Calculated properties

According to r2SCAN+rVV10, an m-HfO2 (110) slab in vacuum (P21/c, 8 cation layers) (F substituted for O at 2 F per O, 1 O replaced per 38 Å² on each face) (remark: not checked against measurements) has a distance between cation planes 1 and 2, counting inward from the surface (average of top and bottom faces) of 1.400 angstrom, a distance between cation planes 2 and 3, counting inward from the surface (average of top and bottom faces) of 2.164 angstrom, a distance between cation planes 3 and 4, counting inward from the surface (average of top and bottom faces) of 1.480 angstrom and a distance between cation planes 4 and 5, counting inward from the surface (average of top and bottom faces) of 2.125 angstrom.